Simulation summary

* Nb1 V2 W1 (space group Fm-3m, cubic): r2SCAN ε′(633 nm) 5.4, ε″(633 nm) 26
* Al3 O8 Pb2 Sm1 (space group Pn-3m, cubic): r2SCAN (remark: 4f levels left out) computed direct gap E<sub>g</sub>^dir 3.60 eV